Simulation summary

CaZrIr2 in P4/mmm, 193Ir Mössbauer spectrum | DFT-r2SCAN | Mössbauer quadrupole splitting of iridium: 1.15 mm/s | electric field gradient V<sub>zz</sub> at Ir: 7.47 ×10²¹ V/m² | EFG asymmetry (Ir): 0.00
IrRh<sub>2</sub>Mg in Imm2, no. 44, 193Ir Mössbauer parameters | DFT-r2SCAN | Mössbauer quadrupole splitting of iridium: 0.53 mm/s | electric field gradient V<sub>zz</sub> at Ir: 3.20 ×10²¹ V/m² | EFG asymmetry (Ir): 0.68
AuMgLaP<sub>2</sub> in P3m1, no. 156, 197Au Mössbauer parameters | DFT-r2SCAN | Mössbauer quadrupole splitting of gold: 1.47 mm/s | electric field gradient V<sub>zz</sub> at Au: 13.9 ×10²¹ V/m² | EFG asymmetry (Au): 0.00
IrTiSi in P-62m, no. 189, 193Ir Mössbauer parameters | DFT-r2SCAN | Mössbauer quadrupole splitting of iridium: 0.59 mm/s | electric field gradient V<sub>zz</sub> at Ir: 3.73 ×10²¹ V/m² | EFG asymmetry (Ir): 0.32
In<sub>4</sub>AuRh<sub>5</sub> in P4/mmm, no. 123, 197Au Mössbauer parameters | DFT-r2SCAN | Mössbauer quadrupole splitting of gold: 0.13 mm/s | electric field gradient V<sub>zz</sub> at Au: 1.19 ×10²¹ V/m² | EFG asymmetry (Au): 0.00
Zn<sub>3</sub>IrSr<sub>2</sub> in Fmmm, no. 69, 193Ir Mössbauer parameters | DFT-r2SCAN | Mössbauer quadrupole splitting of iridium: 2.45 mm/s | electric field gradient V<sub>zz</sub> at Ir: 15.6 ×10²¹ V/m² | EFG asymmetry (Ir): 0.36
AuTi<sub>5</sub>Sb<sub>3</sub> in P6<sub>3</sub>/mcm, no. 193, 197Au Mössbauer parameters | DFT-r2SCAN | Mössbauer quadrupole splitting of gold: -0.66 mm/s | electric field gradient V<sub>zz</sub> at Au: -6.22 ×10²¹ V/m² | EFG asymmetry (Au): 0.00
AuRhCl4 in C2/c, 197Au Mössbauer spectrum | r2SCAN+rVV10 | Mössbauer quadrupole splitting of gold: -4.05 mm/s | electric field gradient V<sub>zz</sub> at Au: -38.2 ×10²¹ V/m² | EFG asymmetry (Au): 0.06
AlAuS<sub>2</sub> in C2/c, no. 15, 197Au Mössbauer parameters | r2SCAN+rVV10 | Mössbauer quadrupole splitting of gold: -4.87 mm/s | electric field gradient V<sub>zz</sub> at Au: -45.9 ×10²¹ V/m² | EFG asymmetry (Au): 0.11
Al<sub>3</sub>Au<sub>2</sub>La in P6/mmm, no. 191, 197Au Mössbauer parameters | DFT-r2SCAN | Mössbauer quadrupole splitting of gold: -1.87 mm/s | electric field gradient V<sub>zz</sub> at Au: -17.7 ×10²¹ V/m² | EFG asymmetry (Au): 0.00
IrNaH<sub>2</sub>Cl<sub>8</sub> in C2/m, no. 12, 193Ir Mössbauer parameters | r2SCAN+rVV10 | Mössbauer quadrupole splitting of iridium: 4.40 mm/s | electric field gradient V<sub>zz</sub> at Ir: 28.5 ×10²¹ V/m² | EFG asymmetry (Ir): 0.05
Zn<sub>4</sub>AuSr<sub>2</sub>Ge<sub>3</sub> in P-4m2, no. 115, 197Au Mössbauer parameters | DFT-r2SCAN | Mössbauer quadrupole splitting of gold: -0.96 mm/s | electric field gradient V<sub>zz</sub> at Au: -9.06 ×10²¹ V/m² | EFG asymmetry (Au): 0.00
Ir<sub>2</sub>V<sub>4</sub>CN in P-3m1, no. 164, 193Ir Mössbauer parameters | DFT-r2SCAN | Mössbauer quadrupole splitting of iridium: -2.31 mm/s | electric field gradient V<sub>zz</sub> at Ir: -15.0 ×10²¹ V/m² | EFG asymmetry (Ir): 0.00
Ir<sub>2</sub>RhTa<sub>3</sub> in P4/mmm, no. 123, 193Ir Mössbauer parameters | DFT-r2SCAN | Mössbauer quadrupole splitting of iridium: 0.05 mm/s
IrMgSi in Pnma, no. 62, 193Ir Mössbauer parameters | DFT-r2SCAN | Mössbauer quadrupole splitting of iridium: 1.34 mm/s | electric field gradient V<sub>zz</sub> at Ir: 8.52 ×10²¹ V/m² | EFG asymmetry (Ir): 0.34
AuPd<sub>3</sub>Zr<sub>2</sub> in P4mm, no. 99, 197Au Mössbauer parameters | DFT-r2SCAN | Mössbauer quadrupole splitting of gold: -1.91 mm/s | electric field gradient V<sub>zz</sub> at Au: -18.0 ×10²¹ V/m² | EFG asymmetry (Au): 0.00
Pt4AuIn in P21/m, 197Au Mössbauer spectrum | DFT-r2SCAN | Mössbauer quadrupole splitting of gold: 1.16 mm/s | electric field gradient V<sub>zz</sub> at Au: 9.53 ×10²¹ V/m² | EFG asymmetry (Au): 0.97
CsRbAuAs in P21/m, 197Au Mössbauer spectrum | r2SCAN+rVV10 | Mössbauer quadrupole splitting of gold: -5.68 mm/s | electric field gradient V<sub>zz</sub> at Au: -53.5 ×10²¹ V/m² | EFG asymmetry (Au): 0.01
RhAuSn4 in P4/mmm, 197Au Mössbauer spectrum | DFT-r2SCAN | Mössbauer quadrupole splitting of gold: -0.13 mm/s | electric field gradient V<sub>zz</sub> at Au: -1.22 ×10²¹ V/m² | EFG asymmetry (Au): 0.00
IrLa<sub>2</sub> in Pnma, no. 62, 193Ir Mössbauer parameters | DFT-r2SCAN | Mössbauer quadrupole splitting of iridium: 6.84 mm/s | electric field gradient V<sub>zz</sub> at Ir: 42.2 ×10²¹ V/m² | EFG asymmetry (Ir): 0.56
Au6SiBi2 in Fm-3m, 197Au Mössbauer spectrum | DFT-r2SCAN | Mössbauer quadrupole splitting of gold: -1.01 mm/s | electric field gradient V<sub>zz</sub> at Au: -9.53 ×10²¹ V/m² | EFG asymmetry (Au): 0.00
AuCu<sub>2</sub>Pd in P4/mmm, no. 123, 197Au Mössbauer parameters | DFT-r2SCAN | Mössbauer quadrupole splitting of gold: 1.35 mm/s | electric field gradient V<sub>zz</sub> at Au: 12.8 ×10²¹ V/m² | EFG asymmetry (Au): 0.00
Ti2AuIn in P4/mmm, 197Au Mössbauer spectrum | DFT-r2SCAN | Mössbauer quadrupole splitting of gold: -2.92 mm/s | electric field gradient V<sub>zz</sub> at Au: -27.6 ×10²¹ V/m² | EFG asymmetry (Au): 0.00
IrKTeO<sub>6</sub> in Imma, no. 74, 193Ir Mössbauer parameters | DFT-r2SCAN | Mössbauer quadrupole splitting of iridium: -4.74 mm/s | electric field gradient V<sub>zz</sub> at Ir: -30.5 ×10²¹ V/m² | EFG asymmetry (Ir): 0.24